Simulation summary

formula, space group, system, method, result
ordered Zr0.5Ti0.5O2, "Pnc2, No. 30", "neutral V_Ti, 24-atom cell, from the pure elements", PET-OMat-S (machine-learned potential), energy of formation 15.1 eV
anti-Th3P4-type La4Sb3, -, "neutral La_i, 28-atom cell, La-rich", PBE, energy of formation 2.4 eV
Be5Zr, P6/mmm, "neutral B interstitial, 54-atom cell, Zr-rich", r2SCAN, energy of formation 2.4 eV
Hf2ZrTiCl16, "P1, No. 1", -, SevenNet-0+D3(BJ) (machine-learned potential), average volume per atom 26 Å³/atom